{"compound": "Hf2Pd", "space_group": "I4/mmm", "method": "PET-OMAD-S (machine-learned potential)", "remark": "without LO-TO splitting", "highest-frequency Γ mode without LO–TO splitting [1/cm]": 167}